Crystal	Functional	F-Si bond length within the adsorbate [Å]	Si-H bond length within the adsorbate [Å]
SiH2F2 adsorbed on Si-terminated NiSi2(111)	rev-vdW-DF2	1.60	1.48